Computed values

r2SCAN on HSE06 geometries predicts that Au on Si's site in α-quartz SiO2 (P3221) (charge -2, spin 1/2, about C1 symmetry, nucleus: Si with 4 O at 1.56 to 1.65 Å, 3.35 Å from the atom with the most spin) (remark: the isotropic part lacks core polarization) has a ²⁹Si isotropic hyperfine coupling constant of -5.97 MHz and an axial spin-dipolar term b of the ²⁹Si A-tensor (A∥ = a<sub>iso</sub> + 2b) of -2.15 MHz.

LAK on r2SCAN geometries predicts that an O atom (bonded to 2 Ga and 1 Zn; 2.48 Å from the defect) at an O vacancy holding one H (charge +1; as H on metal; the missing O was bonded to 3 Ga and 1 Zn; nearest metals Ga at 2.1 Å, Zn at 2.2 Å, Ga at 2.4 Å, Ga at 2.5 Å and Ga at 3.1 Å) in amorphous InGaZnO4 of low density (5.53 g/cm³) (remark: such values missed their lab check; a learned potential made the glass; the structure isn't a minimum in HSE06) has an electric quadrupole coupling constant C_Q of the O-17 nucleus of 5.01 MHz.

r2SCAN gives Ti<sub>Hf</sub>-C<sub>O</sub> in ferroelectric orthorhombic hafnium oxide (ground-state configuration in each charge state) (remark: the pair may not be bound; not checked against measurements) a relaxation volume ΔV<sub>rel</sub> of the -3 charge state, Fermi energy at the valence band edge of 10.8 Å³ and a ΔV<sub>rel</sub> (q = -3, E<sub>F</sub> = E<sub>C</sub>) of 5.4 Å³.

rev-vdW-DF2 gives a parallel bilayer of GaSe-type AlTe on InSe in AbbA CaaC stacking (stacking notation starts at the bottom, capitals mark anions, common in-plane lattice imposed on the layers) (remark: not checked against measurements) a change in electrostatic potential from the bottom vacuum to the top vacuum of 187.0 mV, an ω<sub>shear</sub> (rigid layers) of 13.4 1/cm and a rigid-layer LBM frequency of 23.9 1/cm.

ωB97M-V//ωB97X-D3(BJ) gives the gas-phase dissociative ionization e⁻ + PbH3 → PbH2⁺ (as loosely held pieces) + H + 2 e⁻ (remark: not checked against measurements) a thermochemical onset at 0 K of 8.08 eV.

r2SCAN+rVV10 gives the reaction P=O + H2O → P(OH)-OH of one molecule with one P=O bond in P2O5-SiO2 glass with an atomic ratio Si:P of 8:1 (model composition Si<sub>32</sub>P<sub>4</sub>O<sub>74</sub>) (at one 1.45 Å bond picked for a low transition state, with the attacked P bonded to 4 O, and the double bond's O to 1 P, at the transition state) (remark: the glass is a bond-switching model) a ν<sub>imag</sub> (rest of the glass frozen) of 1110 1/cm, a distance from the attacked P to the double bond's O of 1.54 Å, a distance from the molecule-derived O to the attacked P site of 2.01 Å, a d(O_molecule–H_transferred) of 1.25 Å and a distance from the double bond's O to the transferred H of 1.20 Å.

LDA on r2SCAN+rVV10 geometries predicts that a Pca2_1 HfO<sub>2</sub> (100) slab in vacuum (6 cation layers) (polar c direction, nothing adsorbed, each 51 Å² 1×2 cell with 1 O vacancy and 2 Y in place of Hf, Y in the second cation plane from the top) (remark: not checked against measurements) has a solution energy with chemical potentials set by bixbyite-type Y<sub>2</sub>O<sub>3</sub> and m-HfO<sub>2</sub> of 0.342 eV per Y and a vacuum-level step change ΔΔE_vac (doped minus undoped, dopant side minus opposite side) of -0.48 eV.

LAK on r2SCAN geometries predicts that an O atom (bonded to 1 In, 1 Ga and 1 Zn; to 1 In, 1 Ga and 2 Zn without the defect; 3.14 Å from the defect) at interstitial H (charge +1; as a hydroxyl; nearest metals Zn at 2.2 Å, Zn at 2.5 Å, Zn at 2.5 Å, In at 2.7 Å and Zn at 3.1 Å) in amorphous mixed oxide of indium, gallium and zinc in the atomic proportions 1:1:2 (remark: such values missed their lab check; a learned potential made the glass) has an electric quadrupole coupling constant C_Q of the O-17 nucleus of 3.74 MHz.